First-principles data

Task: estimate the r2SCAN ΔSCF result for an In atom (with a share of the trapped electrons; neighbours O at 2.14 and 2.33 Å; nearest metal Zn at 3.24 Å; 2.86 Å from the defect) at interstitial H (charge -1; as a hydroxyl; nearest metals Ga at 2.3 Å, In at 2.8 Å, In at 2.9 Å, In at 3.2 Å and In at 3.3 Å) in a-InGaZnO$_{4}$ (remark: not checked against measurements; a learned potential made the glass; it may ionize in a larger cell; metals trap two of the electrons, and in HSE06 such forms are almost never as stable as charge +1; without the cell's charged background, about 0.2 eV higher per unit of positive charge).
Answer: core-electron binding energy shift ΔCEBE of In 3d from the In mean in the defect-free film -0.74 eV

Q: What does ωB97M-V//ωB97X-D3(BJ) give for the gas-phase dissociation SiCl(OMe)2⁺ → SiCl(OMe)⁺ + OCH3 (remark: not checked against measurements)?
A: The fragmentation energy at 0 K is 5.25 eV.

Task: estimate the r2SCAN result for Cl substituting for O (Cl$_\text{O}$) in cubic indium oxide (q = +1) (remark: such values missed their lab check).
Answer: initial-state O 1s core-level binding energy shift relative to the pristine crystal for an atom 2.7 Å from the defect center 0.24 eV, initial-state O 1s core-level binding energy shift relative to the pristine crystal for an atom 2.8 Å from the defect center 0.47 eV, initial-state O 1s core-level binding energy shift relative to the pristine crystal for an atom 2.9 Å from the defect center 0.49 eV, initial-state O 1s BE shift vs. the perfect crystal (avg. of 2 atoms, 3.0 Å from defect center) 0.53 eV, oxygen 1s initial-state core-level shift (CLS) in binding energy with respect to the pristine crystal, for the one atom with the lower value among 2 inequivalent types 3.1 Å from the center of the defect 0.31 eV and initial-state O 1s core-level shift (CLS, binding-energy scale) from pristine bulk for one atom in the shell 3.1 Å from the defect center, higher in value of the shell's 2 site classes 0.40 eV

Task: estimate the scalar-relativistic r2SCAN result for an isolated C⁰–Ir⁰ atom pair (lowest electronic state found, positive when Ir carries the partial positive charge).
Answer: permanent dipole moment (PDM) at R = 1.1 Å 0.09 D, permanent dipole moment (PDM) at R = 1.2 Å 0.67 D, permanent dipole moment (PDM) at R = 1.3 Å 1.18 D and permanent dipole moment (PDM) at R = 1.4 Å 1.59 D

Task: estimate the r2SCAN+rVV10 result for monoclinic (P21/c) ZrO2 with Al on 12.5% of the cation sites and Nb on 12.5% of the cation sites (stress-free, one quasi-random Zr24Al4Nb4O64 cell).
Answer: effective coordination number around O 3.2 and d$_{mean}$(O), bond length 2.088 Å

Q: What does r2SCAN on HSE06 geometries give for Ni substituting for Hf (Ni$_\text{Hf}$) in m-hafnium oxide (charge -1, spin 1/2, about C1 symmetry, nucleus: O with 3 Hf at 2.09 to 2.20 Å and 1 Ni at 2.16 Å, 2.16 Å from the atom with the most spin) (remark: the ground state is unsure)?
A: The e²qQ/h for ¹⁷O is -1.75 MHz and the integrated spin magnetization in the atom's Voronoi volume is 0.066 electrons.

Task: estimate the ωB97M-V//ωB97X-D3(BJ) result for H atom loss on electron ionization of gaseous MoH$_{5}$ leaving a rearranged MoH$_{4}$⁺ cation and 2 free electrons (remark: not checked against measurements).
Answer: thermodynamic threshold energy at 0 K 10.00 eV

Q: What does r2SCAN give for polar orthorhombic (Pca21) HfO2 with Mg on 3.12% of the cation sites and compensating vacancies on 1.56% of the O sites (clamped to the polar phase's (001) plane at 0% biaxial strain, in its own lowest orientation, one quasi-random Hf31MgO63 cell) (remark: not checked against measurements)?
A: The shortest lattice parameter of the pseudocubic cell is 5.028 Å, the intermediate pseudocubic lattice parameter is 5.070 Å and the max(a$_{pc}$, b$_{pc}$, c$_{pc}$) is 5.239 Å.

Q: What does LDA + Kubo-Greenwood on PBEsol geometries give for amorphous Ru$_{30}$Al$_{45}$O$_{25}$ (a-Ru$_{30}$Al$_{45}$O$_{25}$) (prepared by melt quenching, static atoms) (remark: the same calculation in r2SCAN missed its lab check on glasses; the true value may be far higher, owing to localization; its elements have begun to separate, so it may depend on the cell's size; a learned potential made the glass)?
A: The residual resistivity ρ$_{0}$ is 403 micro-ohm cm.

Q: What does r2SCAN ΔSCF on r2SCAN+rVV10 geometries give for a surface Mo atom (bonded to 10 Mo, and to 2 C and Ru of the adsorbate; 0.1 Å above the adsorbate-free surface's top heavy atom; one of 2 alike) beside intact adsorbed RuCp2 on Mo(110) (clean surface) (adsorption density 0.89 nm⁻²) (remark: its lab check passed, but had no case like this; partly dissociated, with a bond stretched by over 18%)?
A: The Fermi-referenced Mo 3d5/2 XPS binding energy calibrated to a single measured peak is 227.82 eV, the XPS chemical shift of Mo 3d5/2 from the substrate component is -0.08 eV, the initial-state term of ΔE$_{B}$(Mo 3d5/2) relative to the substrate line is 0.04 eV and the Mo 3d5/2 final-state shift vs. the substrate line is -0.12 eV.

Task: estimate the r2SCAN with HSE06 band edges result for Y substituting for Si (Y$_\text{Si}$) in beta-silicon nitride (remark: a further charge may be stable; this method missed its lab check).
Answer: highest stable charge state 0.00 e and lowest stable charge state q -1 e

Task: estimate the r2SCAN+rVV10//rev-vdW-DF2 result for solid Zr(C11H19O4)2(NEt2)2 (C11H19O4 has SMILES CC(C)(C)OC(=O)C=C([O-])OC(C)(C)C) (molecular crystal, P-1, Z = 4 per primitive cell, hypothetical packing taken from the Hf analogue, ordered model of a disordered structure) (remark: the same calculation in rev-vdW-DF2 missed its lab check on differences between like compounds).
Answer: static sublimation energy without vibrational contributions 176.2 kJ/mol and heat of sublimation at 298 K (approximated as static energy − 2RT) 171.2 kJ/mol

Q: What does rev-vdW-DF2 give for the reaction CH3C(C)OH* → CH3CC* + OH* on Ru(0001) (remark: not checked against measurements)?
A: The energy of reaction with all species adsorbed separately is -0.44 eV.

Q: What does transition-state theory on r2SCAN+rVV10 give for the reaction O-[C4H12NSi]* + Hf(NO3)4 → O-Hf(NO3)3* + [C4H12NSi]NO3 at a full inhibitor layer of bis(dimethylamino)dimethylsilane (bound by SiMe2(NMe2)2 + H* → SiC4H12N* + C2H7N; 2.1 per nm²), less one molecule per cell, on amorphous SiO$_{2}$ with 4.1×10¹⁴ OH/cm² (1.45 nm² surface unit cell, gas-phase pressure of 10 Pa) (remark: not checked against measurements; one patch of a glass that a learned potential made; the reference layer relaxed to a lower form; the slab has a lower form; with estimated vibrations)?
A: The log10 of the frequency factor for reaction of the adsorbed molecule in s⁻¹ at 250 °C is 11.1 and the log10 of the forward rate constant from the adsorbed state (s⁻¹) at 250 °C is -7.6.

Q: What does optB88-vdW//rev-vdW-DF2 give for CH$_{2}$CH on CH$_{3}$C-precovered Ir(111) (3.9 CH$_{3}$C/nm²) (simulation cell of 1.03 nm² in the surface plane) (remark: the same calculation in rev-vdW-DF2 missed its lab check on clean surfaces)?
A: The formation energy referenced to gas-phase CH$_{4}$ and H$_{2}$ is 1.58 eV.

Task: estimate the ωB97M-V//ωB97X-D3(BJ) result for gas-phase Br atom loss from IBr⁺ to form I⁺ (remark: not checked against measurements).
Answer: fragmentation energy at 0 K 2.25 eV